[ωB97M-V//ωB97X-D3(BJ)] gaseous Fe(OH)2, name: dihydroxoiron (remark: not checked against measurements): ionization energy without geometry relaxation = 9.52 eV, ionization energy (adiabatic) = 9.17 eV, vertical electron affinity (VEA) = 0.91 eV, adiabatic EA = 1.07 eV, vertical photodetachment energy of the anion = 1.21 eV
[B2GP-PLYP-D3(BJ)//ωB97X-D3(BJ)] gaseous CF2ClI, name: chlorodifluoroiodomethane: ionization energy without geometry relaxation = 10.18 eV, ionization energy (adiabatic) = 10.03 eV
[r2SCAN-D4//ωB97X-D3(BJ)] gaseous CF3OCHF2, name: difluoromethyl trifluoromethyl ether (remark: this method's mean absolute error is over its lab check's limit): ionization energy without geometry relaxation = 13.00 eV
[B2GP-PLYP-D3(BJ)//ωB97X-D3(BJ)] gaseous B(GeH3)Cl2, name: dichloro(germyl)borane (remark: not checked against measurements): ionization energy without geometry relaxation = 10.39 eV, ionization energy (adiabatic) = 9.48 eV, vertical electron affinity (VEA) = 0.27 eV, adiabatic EA = 0.71 eV, vertical photodetachment energy of the anion = 1.37 eV
[PBE0-D3(BJ)//ωB97X-D3(BJ)] gaseous SnF2, name: tin difluoride (remark: not checked against measurements): ionization energy without geometry relaxation = 11.17 eV, ionization energy (adiabatic) = 10.95 eV, vertical electron affinity (VEA) = 0.99 eV, adiabatic EA = 1.13 eV, vertical photodetachment energy of the anion = 1.24 eV
[PBE0-D3(BJ)//ωB97X-D3(BJ)] gaseous Ir(C4H6), name: (butadiene)iridium (remark: not checked against measurements): ionization energy without geometry relaxation = 6.49 eV, ionization energy (adiabatic) = 6.26 eV, vertical electron affinity (VEA) = 0.54 eV, adiabatic EA = 1.07 eV, vertical photodetachment energy of the anion = 1.01 eV
[CCSD(T)//ωB97X-D3(BJ)] gaseous GaI3, name: gallium triiodide: ionization energy without geometry relaxation = 9.55 eV
[B2GP-PLYP-D3(BJ)//ωB97X-D3(BJ)] gaseous W(CO)3(N2), name: tricarbonyl(dinitrogen)tungsten (remark: not checked against measurements): ionization energy without geometry relaxation = 8.15 eV, ionization energy (adiabatic) = 8.11 eV, vertical electron affinity (VEA) = 1.65 eV, adiabatic EA = 1.71 eV, vertical photodetachment energy of the anion = 2.12 eV
[PBE0-D3(BJ)//ωB97X-D3(BJ)] gaseous SnMeF, name: fluoro(methyl)tin (remark: not checked against measurements): ionization energy without geometry relaxation = 8.84 eV, ionization energy (adiabatic) = 8.57 eV, vertical electron affinity (VEA) = 0.83 eV, adiabatic EA = 0.95 eV, vertical photodetachment energy of the anion = 1.01 eV
[r2SCAN-D4//ωB97X-D3(BJ)] gaseous SiHFCl2, name: dichlorofluorosilane (remark: this method's mean absolute error is over its lab check's limit): ionization energy without geometry relaxation = 11.72 eV, adiabatic EA = 0.45 eV
[ωB97M-V//ωB97X-D3(BJ)] gaseous W(NtBu)2(NMe2), name: bis(tert-butylimido)(dimethylamido)tungsten (remark: not checked against measurements): ionization energy without geometry relaxation = 7.18 eV, ionization energy (adiabatic) = 6.64 eV, vertical electron affinity (VEA) = 1.06 eV, adiabatic EA = 1.27 eV, vertical photodetachment energy of the anion = 1.31 eV
[ωB97M-V//ωB97X-D3(BJ)] gaseous RuF(NH2), name: amidofluororuthenium (remark: not checked against measurements; spin-contaminated): ionization energy without geometry relaxation = 8.87 eV
[ωB97M-V//ωB97X-D3(BJ)] gaseous InBr3(CO), name: tribromo(carbonyl)indium (remark: not checked against measurements): ionization energy without geometry relaxation = 10.59 eV, ionization energy (adiabatic) = 9.87 eV, vertical electron affinity (VEA) = 0.76 eV, adiabatic electron affinity (optimised anion fragmented but still loosely held together) = 2.23 eV, vertical electron detachment energy of the weakly bound anionic fragment complex = 3.42 eV
[PBE0-D3(BJ)//ωB97X-D3(BJ)] gaseous SI2, name: sulfur diiodide (remark: not checked against measurements): ionization energy without geometry relaxation = 8.56 eV, vertical electron affinity (VEA) = 1.43 eV, adiabatic EA = 2.26 eV, vertical photodetachment energy of the anion = 2.98 eV
[B2GP-PLYP-D3(BJ)//ωB97X-D3(BJ)] gaseous SnHI2, name: hydridodiiodotin (remark: not checked against measurements): ionization energy without geometry relaxation = 8.17 eV, ionization energy (adiabatic) = 7.55 eV, adiabatic EA = 3.32 eV
[PBE0-D3(BJ)//ωB97X-D3(BJ)] gaseous Mo(CO)2(NO), name: dicarbonyl(nitrosyl)molybdenum (remark: not checked against measurements; the double hybrid and the other functionals disagree): ionization energy without geometry relaxation = 7.21 eV, adiabatic EA = 1.66 eV, vertical photodetachment energy of the anion = 2.04 eV
[PBE0-D3(BJ)//ωB97X-D3(BJ)] gaseous GaH(NH2)2, name: diamidohydridogallium: ionization energy without geometry relaxation = 8.82 eV
[CCSD(T)//ωB97X-D3(BJ)] gaseous Ga(iPr)2, name: diisopropylgallium (remark: not checked against measurements): ionization energy without geometry relaxation = 6.58 eV, ionization energy (adiabatic) = 5.70 eV, vertical electron affinity (VEA) = 0.80 eV, adiabatic EA = 1.19 eV, vertical photodetachment energy of the anion = 1.44 eV
[CCSD(T)//ωB97X-D3(BJ)] gaseous HF, name: hydrogen fluoride: ionization energy without geometry relaxation = 16.17 eV
[CCSD(T)//ωB97X-D3(BJ)] gaseous SnS, name: tin monosulfide (remark: not checked against measurements): ionization energy without geometry relaxation = 9.56 eV, ionization energy (adiabatic) = 9.24 eV, vertical electron affinity (VEA) = 0.77 eV, adiabatic EA = 0.93 eV, vertical photodetachment energy of the anion = 0.94 eV
[PBE0-D3(BJ)//ωB97X-D3(BJ)] gaseous Y(EtCp)2, name: bis(ethylcyclopentadienyl)yttrium (remark: not checked against measurements): ionization energy without geometry relaxation = 4.58 eV, adiabatic ionization potential with rearrangement of the cation = 4.25 eV, vertical electron affinity (VEA) = 0.27 eV, adiabatic EA = 0.36 eV, vertical photodetachment energy of the anion = 0.36 eV
[B2GP-PLYP-D3(BJ)//ωB97X-D3(BJ)] gaseous HfBr3, name: hafnium tribromide (remark: not checked against measurements): ionization energy without geometry relaxation = 7.73 eV, ionization energy (adiabatic) = 7.51 eV, vertical electron affinity (VEA) = 1.33 eV, adiabatic EA = 1.36 eV, vertical photodetachment energy of the anion = 1.45 eV
[ωB97M-V//ωB97X-D3(BJ)] gaseous PO(OH), name: hydroxooxophosphorus (remark: not checked against measurements): ionization energy without geometry relaxation = 11.20 eV, ionization energy (adiabatic) = 10.97 eV, adiabatic EA = 0.24 eV, vertical photodetachment energy of the anion = 0.53 eV
[PBE0-D3(BJ)//ωB97X-D3(BJ)] gaseous AlH2(CF3), name: dihydrido(trifluoromethyl)aluminium: ionization energy without geometry relaxation = 11.15 eV
[B2GP-PLYP-D3(BJ)//ωB97X-D3(BJ)] gaseous NH2Br, name: bromoamine: ionization energy without geometry relaxation = 9.95 eV
[PBE0-D3(BJ)//ωB97X-D3(BJ)] gaseous Ni(OH)(Me-amd), name: (N,N'-dimethylacetamidinato)(hydroxo)nickel (remark: not checked against measurements): ionization energy without geometry relaxation = 7.60 eV
[B2GP-PLYP-D3(BJ)//ωB97X-D3(BJ)] gaseous C2F5CH=CH2, name: 3,3,4,4,4-pentafluoro-1-butene: ionization energy without geometry relaxation = 11.31 eV, ionization energy (adiabatic) = 10.92 eV
[PBE0-D3(BJ)//ωB97X-D3(BJ)] gaseous VMe, name: methylvanadium (remark: not checked against measurements): ionization energy without geometry relaxation = 6.89 eV, vertical electron affinity (VEA) = 0.46 eV, adiabatic EA = 0.48 eV, vertical photodetachment energy of the anion = 0.49 eV
[PBE0-D3(BJ)//ωB97X-D3(BJ)] gaseous Ru(EtCp)Et, name: ethyl(ethylcyclopentadienyl)ruthenium (remark: not checked against measurements): ionization energy without geometry relaxation = 6.62 eV, ionization energy (adiabatic) = 6.30 eV, vertical electron affinity (VEA) = 0.12 eV, adiabatic EA = 0.40 eV, vertical photodetachment energy of the anion = 0.59 eV
[ωB97M-V//ωB97X-D3(BJ)] gaseous HfCl3Br, name: bromotrichlorohafnium (remark: not checked against measurements): ionization energy without geometry relaxation = 11.28 eV, ionization energy (adiabatic) = 10.88 eV, vertical electron affinity (VEA) = 0.69 eV, adiabatic EA = 1.23 eV, vertical photodetachment energy of the anion = 2.33 eV
[ωB97M-V//ωB97X-D3(BJ)] gaseous AlH(OSiMe3), name: hydrido(trimethylsiloxo)aluminium (remark: not checked against measurements): ionization energy without geometry relaxation = 7.49 eV, adiabatic ionization potential with rearrangement of the cation = 6.32 eV, vertical electron affinity (VEA) = 0.84 eV, adiabatic EA = 1.30 eV, vertical photodetachment energy of the anion = 1.71 eV
[B2GP-PLYP-D3(BJ)//ωB97X-D3(BJ)] gaseous HfCl3(OCH2CF3), name: trichloro(2,2,2-trifluoroethoxo)hafnium (remark: not checked against measurements): ionization energy without geometry relaxation = 11.82 eV, adiabatic ionization potential with rearrangement of the cation = 10.68 eV, vertical electron affinity (VEA) = -0.09 eV, adiabatic EA = 0.87 eV, vertical photodetachment energy of the anion = 2.39 eV